DFT results

DFT (PBEsol) predicts that a slab model of the (100) surface of GeZr₂ (about 10 Å thick, with Ti for the outermost Zr) has a mean distance to the nearest neighbour of 2.738 Å, a height between the outermost atoms of 7.849 Å and a distance from a replaced site to the nearest atom of the rest of the film of 2.682 Å.
DFT (r2SCAN) predicts that FeMo₂Ta₃(1 0 1) (space group P4/mmm, No. 123) (9.0 Å film) has a mean distance to the nearest neighbour of 2.641 Å, a distance between the film's outermost nuclei of 7.723 Å and a shortest distance between two atoms of 2.559 Å.
DFT (r2SCAN) predicts that SrZn₃(112̄0) (space group R3̄m, No. 166) (6.5 Å film) has a mean distance to the nearest neighbour of 2.712 Å, a distance between the film's outermost nuclei of 4.548 Å and a shortest distance between two atoms of 2.540 Å.
hybrid DFT (HSE06) predicts that ordered LiBr₀.₅I₀.₅(0 1 0) (space group Cm, No. 8) (8.6 Å film) has a mean distance to the nearest neighbour of 2.527 Å, a distance between the film's outermost nuclei of 7.000 Å and a shortest distance between two atoms of 2.424 Å.